First-principles data

Within transition-state theory on rev-vdW-DF2//r2SCAN+rVV10, the reaction RuO4 → RuO4* (in which the surface's Si-N bond parts) at a full inhibitor layer of pivalic acid (bound by tBuCOOH + NH2* → C5H9O2* + NH3; 3.4 per nm²) on NH2/NH-terminated amorphous Si3N4 (4.3 NH2/nm², 4.3 NH/nm²) (1.16 nm² periodic slab, gas held at 10 Pa) (remark: not checked against measurements; a structure isn't fully relaxed; from a constrained structure, not a true saddle; its edge-sharing tetrahedra may be unusually reactive; its electronic state is in doubt; one patch of a glass that a learned potential made; other bonds change too; the slab has a lower form; with estimated vibrations) is found to have a common logarithm of the forward reaction rate coefficient (per second, from the adsorbed state) at 250 °C of -28.9.
Within transition-state theory on optB88-vdW//r2SCAN+rVV10, the reaction O-[C6H15Si]* + HfCp(NMe2)3 → O-Hf(C5H5)(NMe2)2* + [C6H15Si]NMe2 (HfCp(NMe2)3 = (cyclopentadienyl)tris(dimethylamido)hafnium) at a full inhibitor layer of butyl(dimethylamino)dimethylsilane (bound by SiMe2(nBu)(NMe2) + H* → SiC6H15* + C2H7N; 2.1 per nm²), less one molecule per cell, on amorphous SiO2 surface with an OH density of 4.1 nm⁻² (1.45 nm² periodic slab, gas held at 10 Pa) (remark: not checked against measurements; from a constrained structure, not a true saddle; one patch of a glass that a learned potential made; the slab has a lower form; with estimated vibrations) is found to have a common logarithm of the forward reaction rate coefficient (per second, from the adsorbed state) at 250 °C of -6.6.